transition-state theory on r2SCAN+rVV10 gives the reaction [C4H11O3Si]* + Mo(CO)6 → [C4H11O3Si]Mo(CO)5* + CO at a full inhibitor layer of butyltrihydroxysilane (bound by Si(nBu)(OH)3 → SiC4H11O3* + ½ H2; 5.6 per nm²), less one molecule per cell, on bare TiN(100) (1.78 nm² cell, gas at 10 Pa) (remark: not checked against measurements; a higher saddle may lie on the way; a structure isn't fully relaxed; from a constrained structure, not a true saddle; with estimated vibrations) a log10(k_−1/s⁻¹) for the reverse step at 250 °C of 3.1 and a log10 of the reactive sticking probability at 250 °C of -27.3.

transition-state theory on rev-vdW-DF2//r2SCAN+rVV10 gives the reaction Ru(tmm)(CO)3 → C7H5O3Ru* + H* (by C-H scission; Ru(tmm)(CO)3 = tricarbonyl(trimethylenemethane)ruthenium) on bare Cu(100) (1.01 nm² cell, gas at 10 Pa) (remark: this method missed its lab check on sticking probabilities) a log10(k_−1/s⁻¹) for the reverse step at 250 °C of 8.2 and a log10 of the reactive sticking probability at 250 °C of -6.5.